Computed values

Crystal & Space group & System & Theory & Remark & Result \\
\hline
orthorhombic intermetallic CaMg₃La₂Ni₄ & C222, no. 21 & on the lattice of CaMg3La2Pt4 & PBEsol+DMFT & - & maximum long-time d-shell magnetic moment in the paramagnetic phase 0.064 μ_B; largest instantaneous d-electron local moment 0.955 μ_B; quasiparticle mass renormalization 1.218 \\
orthorhombic intermetallic Mn₄Cu₃Al & Immm, no. 71 & - & PBEsol+DMFT & - & maximum long-time d-shell magnetic moment in the paramagnetic phase 0.865 μ_B; largest instantaneous d-electron local moment 2.186 μ_B; quasiparticle mass renormalization 1.916 \\
tetragonal intermetallic WFeNi₆ & P4/mmm, no. 123 & - & PBEsol+DMFT & - & maximum long-time d-shell magnetic moment in the paramagnetic phase 2.648 μ_B; largest instantaneous d-electron local moment 2.803 μ_B \\
tetragonal ordered MnFe₂Si₀.₅Ge₀.₅ & P4/mmm, no. 123 & - & PBEsol+DMFT & - & maximum long-time d-shell magnetic moment in the paramagnetic phase 2.862 μ_B; largest instantaneous d-electron local moment 3.162 μ_B \\
tetragonal intermetallic RuNi₂Pt₂Pd & P4/mmm, no. 123 & - & PBEsol+DMFT & - & maximum long-time d-shell magnetic moment in the paramagnetic phase 0.366 μ_B; largest instantaneous d-electron local moment 1.614 μ_B; quasiparticle mass renormalization 1.807 \\
L10 VRh & - & - & PBEsol+DMFT & - & maximum long-time d-shell magnetic moment in the paramagnetic phase 0.400 μ_B; largest instantaneous d-electron local moment 1.927 μ_B; quasiparticle mass renormalization 1.378 \\
tetragonal iron silicide Fe₅Si₇ & I4mm, no. 107 & - & PBEsol+DMFT & - & maximum long-time d-shell magnetic moment in the paramagnetic phase 0.448 μ_B; largest instantaneous d-electron local moment 1.701 μ_B; quasiparticle mass renormalization 1.521 \\
NiAs-type TiTe & P6₃/mmc, no. 194 & at 4.5 GPa & PBEsol+DMFT & - & maximum long-time d-shell magnetic moment in the paramagnetic phase 0.270 μ_B; largest instantaneous d-electron local moment 1.740 μ_B; quasiparticle mass renormalization 1.351 \\
RuN3O3Br & P63mc & - & PBEsol+DMFT & - & maximum long-time d-shell magnetic moment in the paramagnetic phase 0.000 μ_B; largest instantaneous d-electron local moment 1.618 μ_B \\
PtMo2Se4Te2 & P3m1 & - & PBEsol+DMFT & - & maximum long-time d-shell magnetic moment in the paramagnetic phase 0.063 μ_B; largest instantaneous d-electron local moment 1.782 μ_B; quasiparticle mass renormalization 1.010 \\
Mg2Hf2Ti & I4/mmm & - & PBEsol+DMFT & - & maximum long-time d-shell magnetic moment in the paramagnetic phase 0.081 μ_B; largest instantaneous d-electron local moment 1.624 μ_B; quasiparticle mass renormalization 1.039 \\
Nb2Co7 & C2/m & - & PBEsol+DMFT & - & maximum long-time d-shell magnetic moment in the paramagnetic phase 0.412 μ_B; largest instantaneous d-electron local moment 1.746 μ_B; quasiparticle mass renormalization 1.599 \\
HfPd9Si2 & P4/mmm & - & PBEsol+DMFT & - & maximum long-time d-shell magnetic moment in the paramagnetic phase 0.017 μ_B; largest instantaneous d-electron local moment 0.703 μ_B; quasiparticle mass renormalization 1.010 \\
orthorhombic intermetallic Mg₂Ni₂Al & Immm, no. 71 & +6.75% shear strain between [001] and [100] & PBEsol+DMFT & - & maximum long-time d-shell magnetic moment in the paramagnetic phase 0.036 μ_B; largest instantaneous d-electron local moment 0.892 μ_B; quasiparticle mass renormalization 1.129 \\
2H-NbS₂ & P6₃/mmc, no. 194 & +0.75% biaxial strain in the (0001) plane & PBEsol+DMFT & - & maximum long-time d-shell magnetic moment in the paramagnetic phase 0.258 μ_B; largest instantaneous d-electron local moment 1.692 μ_B; quasiparticle mass renormalization 1.184 \\
trigonal intermetallic Ir₃RhPt₂ & P3m1, no. 156 & - & PBEsol+DMFT & doubtful: the result may have an error that comes from the set-up or the analysis & maximum long-time d-shell magnetic moment in the paramagnetic phase 0.217 μ_B; largest instantaneous d-electron local moment 1.312 μ_B; quasiparticle mass renormalization 1.064 \\
cubic Ni₂GeSe₄ & Fd-3m, no. 227 & - & PBEsol+DMFT & - & maximum long-time d-shell magnetic moment in the paramagnetic phase 0.293 μ_B; largest instantaneous d-electron local moment 1.055 μ_B; quasiparticle mass renormalization 1.534 \\
tetragonal nickel zirconium nitride NiZr₄N₅ & I4/m, no. 87 & - & PBEsol+DMFT & - & maximum long-time d-shell magnetic moment in the paramagnetic phase 0.910 μ_B; largest instantaneous d-electron local moment 1.025 μ_B \\
LiLuNiSi & F-43m & - & PBEsol+DMFT & - & maximum long-time d-shell magnetic moment in the paramagnetic phase 0.000 μ_B; largest instantaneous d-electron local moment 0.998 μ_B \\
rhombohedral iron telluride Fe₂Te₃ & R-3, no. 148 & - & PBEsol+DMFT & - & maximum long-time d-shell magnetic moment in the paramagnetic phase 1.284 μ_B; largest instantaneous d-electron local moment 2.063 μ_B; quasiparticle mass renormalization 2.017 \\
tetragonal manganese nickel nitride Mn₇NiN₂ & P4/mmm, no. 123 & - & PBEsol+DMFT & - & maximum long-time d-shell magnetic moment in the paramagnetic phase 2.958 μ_B; largest instantaneous d-electron local moment 3.263 μ_B \\
trigonal RbMoTeO₆ & P-31c, no. 163 & - & PBEsol+DMFT & - & maximum long-time d-shell magnetic moment in the paramagnetic phase 0.403 μ_B; largest instantaneous d-electron local moment 1.595 μ_B; quasiparticle mass renormalization 1.666 \\
tetragonal intermetallic Mn₂Ga₅ & P4/mbm, no. 127 & - & PBEsol+DMFT & - & maximum long-time d-shell magnetic moment in the paramagnetic phase 1.922 μ_B; largest instantaneous d-electron local moment 2.604 μ_B \\
Co3Ag2Cu2 & Cm & at 15 GPa & PBEsol+DMFT & - & maximum long-time d-shell magnetic moment in the paramagnetic phase 1.008 μ_B; largest instantaneous d-electron local moment 1.629 μ_B; quasiparticle mass renormalization 2.694 \\